PBEsol predicts that WRhNi<sub>2</sub> (P4/mmm, tetragonal) has a cell volume per atom of 12.4 Å³/atom.